First-principles data

When orthorhombic tridymite (SiO₂) (space group C222₁) is calculated with PET-OMAD-S (machine-learned potential), the softest optical mode frequency at q = 0 (negative if unstable) is 43.23 cm-1.

We ran PBEsol on trigonal ordered In₀.₅Ga₀.₅Sb (space group P3m1) (under biaxial strain of -2% in the (0001) plane) and found that its softest optical mode frequency at q = 0 (negative if unstable) is 28.81 cm-1.

We ran PBEsol on rhombohedral NaBiS₂ (space group R-3m) (at a pressure of 4.5 GPa) and found that its softest optical mode frequency at q = 0 (negative if unstable) is 107.9 cm-1 and its average high-frequency dielectric constant is 8.918.

When tetragonal ZrSnC₂ (space group P-4m2) is calculated with PBEsol, the softest optical mode frequency at q = 0 (negative if unstable) is 134.4 cm-1.

When ZnBeSeTe (space group P3m1) is calculated with r2SCAN, the softest optical mode frequency at q = 0 (negative if unstable) is 62.84 cm-1.

When tetragonal La₂VCrO₆ (space group P4/mmm) is calculated with SevenNet-0 (machine-learned potential), the softest optical mode frequency at q = 0 (negative if unstable) is -86.24 cm-1.

We ran MACE-MPA-0 (machine-learned potential) on In2GaP3 (space group Imm2) and found that its softest optical mode frequency at q = 0 (negative if unstable) is 73.99 cm-1.

When β-LiAl (space group Fd-3m) (+0.75% biaxial strain in the (001) plane) is calculated with revPBE, the softest optical mode frequency at q = 0 (negative if unstable) is 265.2 cm-1.

When trigonal YInAlN₃ (space group P3m1) is calculated with PET-OMat-S (machine-learned potential), the softest optical mode frequency at q = 0 (negative if unstable) is 103.3 cm-1.

We ran PBE on monoclinic Zr₃GeO₈ (space group P2/m) and found that its softest optical mode frequency at q = 0 (negative if unstable) is 95.62 cm-1.

When alpha-Zr (space group P63/mmc) (-1% uniaxial strain along [11-20]) is calculated with EAM (force field), the softest optical mode frequency at q = 0 (negative if unstable) is 83.92 cm-1.

When rhombohedral ordered AlP₀.₆As₀.₄ (space group R3m) is calculated with GFN1-xTB (tight binding), the softest optical mode frequency at q = 0 (negative if unstable) is 41.19 cm-1.